First-principles data

- VTi$_{2}$CN$_{2}$ (No. 107): r2SCAN lattice parameter along the a axis 2.979 Å, length of lattice vector c 12.68 Å
- 2H-NbSe$_{2}$ (No. 194), As$_{\mathrm{Se}}$, substitution level 1/16: r2SCAN+D3(BJ) lattice parameter along the a axis 3.467 Å, length of lattice vector c 12.76 Å, average of the 3 shortest interatomic distances from the doping site 2.558 Å, ΔV$_{atom}$/V$_{atom}$ -0.687 %
- AlAu (No. 62), Ag$_{\mathrm{Au}}$, with 12.5% silver: r2SCAN (remark: doubtful: the cells may differ in a second way, such as a distortion that only some of them made, so their differences needn't come from the stated change) lattice parameter along the a axis 6.398 Å, unit-cell parameter b 3.357 Å, length of lattice vector c 6.384 Å, average of the 10 shortest interatomic distances from the doping site 2.836 Å, ΔV$_{atom}$/V$_{atom}$ -0.730 %
- RhPd3As8 (R-3), In substituting for Pd, 1 in 6: r2SCAN lattice parameter along the a axis 8.579 Å, length of lattice vector c 10.51 Å, average of the 6 shortest interatomic distances from the doping site 2.717 Å, ΔV$_{atom}$/V$_{atom}$ 3.274 %